{"formula": "otherwise Cl-terminated Si(001)-(2×1)", "case": "reaction C2H2(g) → C2H2* (addition to dangling bonds; one C atom bonds to each site) at the two atoms of one dimer (bare Ge and bare Ge), 2.36 nm² supercell", "xc": "transition-state theory on ωB97M-V//r2SCAN+rVV10 with a CCSD(T) cluster correction", "remark": "r2SCAN+rVV10 missed its lab check on barriers", "log10 of the surface reaction rate constant in s⁻¹, starting from the adsorbed state, at 800 °C": 10.6, "log10 of the surface reaction rate constant in s⁻¹, starting from the adsorbed state, at 1000 °C": 10.9}
{"formula": "electron-impact ion-pair formation from gas-phase MoFCl4 giving MoCl4⁺ and F⁻", "xc": "B2GP-PLYP-D3(BJ)//ωB97X-D3(BJ)", "remark": "not checked against measurements", "0 K thermochemical threshold energy [eV]": 8.63}
{"formula": "polar orthorhombic (Pca21) HfO2 with Al on 6.25% of the cation sites and compensating vacancies on 1.56% of the O sites", "case": "(001) film at -3% biaxial strain, one quasi-random Hf30Al2O63 cell, uniform polarization reversal with oxygen crossing the cation planes, through Pbcm", "xc": "LDA", "remark": "the same calculation in r2SCAN+rVV10 missed its lab check; real films switch at far lower fields", "intrinsic coercive field from max. dE/dP along the path, forward switching [MV/cm]": 17.4, "intrinsic Ec from the steepest slope of the path (backward) [MV/cm]": 14.3}
{"formula": "amorphous phase of In-Ga-Zn-O with 3:1:2 cation stoichiometry", "case": "In atom (neighbours O at 2.03, 2.24, 2.25 and 2.28 Å; H at 1.74 Å; nearest metal Zn at 2.99 Å; 1.74 Å from the defect) at interstitial H (charge -1; as H on metal; nearest metals In at 1.7 Å, Zn at 2.4 Å, Zn at 2.4 Å, Zn at 2.5 Å and In at 2.8 Å)", "xc": "LAK on r2SCAN geometries", "remark": "such values missed their lab check, which had only other elements; a learned potential made the glass; usually not the lowest form at this charge", "¹¹⁵In quadrupolar coupling constant C_Q [MHz]": -417, "EFG asymmetry parameter η": 0.35}
{"formula": "single Ir adatom at a close-packed step of Rh(100)", "xc": "transition-state theory on RPBE with PBEsol's prefactor", "remark": "the same calculation in r2SCAN+rVV10 missed its lab check on barriers", "jump rate per path over the step edge to the lower terrace at 25 °C [s⁻¹]": 3e-11, "jump rate per path over the step edge to the lower terrace at 100 °C [s⁻¹]": 1.2e-06, "jump rate per path over the step edge to the lower terrace at 250 °C [s⁻¹]": 0.21, "jump rate per path over the step edge to the lower terrace at 400 °C [s⁻¹]": 170}
{"formula": "the reaction Mo(N(CH3)2)4* + O* → Mo(CH3NCH2)(N(CH3)2)3* + OH* on Mo(110)", "xc": "harmonic transition-state theory on optB88-vdW//rev-vdW-DF2", "remark": "the same calculation in rev-vdW-DF2 missed its lab check on barriers", "lg(kf/s⁻¹) at 200 °C, site-normalised, unit coverages": 0.5, "lg(kf/s⁻¹) at 300 °C, site-normalised, unit coverages": 2.8, "lg(kf/s⁻¹) at 400 °C, site-normalised, unit coverages": 4.4, "300 °C reverse rate constant per site at unit coverages, log10(k/s⁻¹)": 2.4}
{"formula": "near-interface H interstitial in Si4O5N2/Si(001)", "case": "5.5 Å into Si from interface 1, 2 Si bonds at q = +1, 1 Si bonds at q = -1", "xc": "HSE06", "remark": "one site in one model; its depth differs with its charge", "net spin magnetic moment in charge state -1 [Bohr magnetons]": 0.00, "closest-neighbor bond length of the H atom, to Si, charge state -1 [Å]": 1.665, "intrinsic atomic orbital (IAO) partial charge of H in charge state -1 [e]": -0.24}
{"formula": "RuCp adsorbed on Ru/Si-terminated CsCl-type RuSi(110)", "xc": "r2SCAN+rVV10//rev-vdW-DF2", "remark": "the same calculation in rev-vdW-DF2 missed its lab check", "E_form (ref. Ru(s), CH4(g), H2(g)) [eV]": 5.89}
{"formula": "GaN", "case": "hydrogen interstitial (H_i), in the q = +1 charge state", "xc": "HSE06", "remark": "rough, as an atom is too loosely held to be harmonic", "radial force constant of the shortest H–N pair [eV/Å²]": 42.8, "radial force constant of the shortest H–Ga pair [eV/Å²]": 1.9, "radial force constant kr between H and each of the 2nd to 4th closest neighbouring Ga atoms [eV/Å²]": 1.3}
{"formula": "monoclinic HfO2", "sg": "P21/c", "case": "calcium–nitrogen defect pair (Ca_Hf–N_O), charge 0, at a 3-fold site of O, C1 symmetry, atom: the defect's N, with 1 O, 2 Hf and 1 Ca as neighbours", "xc": "r²SCAN", "Einstein frequency along the stiffest axis (all other atoms fixed) [cm^-1]": 753, "ν̃_E (intermediate-stiffness axis, all other atoms fixed) [cm^-1]": 472, "lowest vibrational wavenumber from the single-atom partial Hessian (all other atoms frozen) [cm^-1]": 386}
{"formula": "AlN (wurtzite), Lu content 8.33% of cation sites", "case": "(0001) layer biaxially strained by +1%, one Al44Lu4N48 quasirandom cell, no configurational averaging", "xc": "r²SCAN", "remark": "not checked against measurements", "longitudinal bulk acoustic wave velocity along the c axis, open circuit [km/s]": 9.24}
{"formula": "gas-phase reaction MoO2Br2 + Si(OSiH3)3 → MoOBr2 + Si(O)(OSiH3)3", "case": "second reactant: a molecular model of an E′ centre, which is a threefold Si with an unpaired electron; surface modeled: silica", "xc": "PW6B95-D3(BJ)//ωB97X-D3(BJ)", "remark": "not checked against measurements; the pair has a much lower bound form, so the molecule may stay on the site instead", "enthalpy change of the reaction at 298 K [kJ mol⁻¹]": 82.8}